With PBEsol, we obtain for tellurium on the bromine site in RbBrCl2 (P6_3/mmc) (substitution level 1/8) a ΔE_sub of 1.14 eV.
With MS-B86bl, we obtain for carbon on the nitrogen site in CaSr4B3N6 (Im-3m) (substitution level 1/12) (remark: doubtful: it includes the strain energy of another functional's geometry) a ΔE_sub of 0.86 eV.
Calculations on aluminum on the nickel site in ZrNiGeAs (P4/nmm) (substitution level 1/8) with PBEsol yield a ΔE_sub of 0.08 eV.
With r2SCAN, we obtain for lead on the germanium site in ordered BeSn0.5Ge0.5P2 (I-4) (substitution level 1/4) a ΔE_sub of 1.06 eV.
With r2SCAN, we obtain for mercury on the cadmium site (site 2 of 2) in ordered Mg0.375Cd0.375Zn0.25Se (P-4) (substitution level 1/6) a ΔE_sub of 1.05 eV.
Calculations on Si substituting for Sb in ZrRuSb (F-43m) (1 in 8) with PBEsol yield a ΔE_sub of 0.80 eV.
With HSE06, we obtain for La substituting for Y (4-fold site) in Y3Si2 (P4/mbm) (1 in 18) a ΔE_sub of 0.82 eV.
Calculations on gold on the magnesium site in Mg2SrH6 (P4/mmm) (substitution level 1/8) with PBEsol+D3 (remark: doubtful: it includes the strain energy of another functional's geometry) yield a ΔE_sub of 2.55 eV.